trigonal BiSeBr (P3m1) by an optimally tuned hybrid (PBE-based) → tuned percentage of short-range HF exchange 22.7 %, quadratic spread of the Wannier function used to tune the functional 3.78 Å²
tetragonal Sr2AlHO3 (I4mm) by an optimally tuned hybrid (PBE-based) → tuned percentage of short-range HF exchange 28.2 %, quadratic spread of the Wannier function used to tune the functional 1.26 Å²
orthorhombic AlAsO4 (Cmmm) by an optimally tuned hybrid (PBE-based) → tuned percentage of short-range HF exchange 27.1 %, quadratic spread of the Wannier function used to tune the functional 0.78 Å²
tetragonal Tl4HgI2Br4 (P4/mnc) by an optimally tuned hybrid (PBE-based) → tuned percentage of short-range HF exchange 38.5 %, quadratic spread of the Wannier function used to tune the functional 2.38 Å²
orthorhombic K2Se3 (Cmc2_1) by an optimally tuned hybrid (PBE-based) → tuned percentage of short-range HF exchange 36.4 %, quadratic spread of the Wannier function used to tune the functional 4.41 Å²
rhombohedral NaSnBr3 (R3c) by an optimally tuned hybrid (PBE-based) → tuned percentage of short-range HF exchange 43.6 %, quadratic spread of the Wannier function used to tune the functional 2.13 Å²
CdZnSi2O6 (C2/c) by an optimally tuned hybrid (PBE-based) → tuned percentage of short-range HF exchange 32.1 %, quadratic spread of the Wannier function used to tune the functional 0.85 Å²
rhombohedral RbGeBr3 (R3m) by an optimally tuned hybrid (PBE-based) → tuned percentage of short-range HF exchange 42.4 %, quadratic spread of the Wannier function used to tune the functional 1.78 Å²